Calculated properties

rev-vdW-DF2//r2SCAN+rVV10 predicts that the reaction C3H8ClSi* + H2O → SiMe3Cl + OH* at a full inhibitor layer of chlorotrimethylsilane (bound by SiMe3Cl → SiC3H8Cl* + ½ H2; 1.9 per nm²) on clean (0001) facet of Ru (1.57 nm² cell) (remark: r2SCAN+rVV10 missed its lab check on layers' densities and losses; some of the layer's molecules broke further as it was packed; the reference surface relaxed to a lower form; the surface rearranged as it relaxed) has a reaction energy before product desorption, relative to the separated reactants of -0.12 eV, a reaction energy from the separated reactants to the separated products of 0.10 eV, an overall energy change from isolated reactants to isolated products (with annealing of the surface) of -0.13 eV and a gaseous product desorption energy of 0.22 eV.